{"compound": "Ir(CH2CHCH) adsorbed on Ir(100)", "method": "rev-vdW-DF2", "shortest bond from adsorbate Ir to surface Ir [Å]": 2.56, "shortest bond from adsorbate C to surface Ir [Å]": 2.09, "longest C-H bond length within the adsorbate [Å]": 1.10, "longest Ir-C bond length within the adsorbate [Å]": 2.22, "longest C-C bond length within the adsorbate [Å]": 1.49}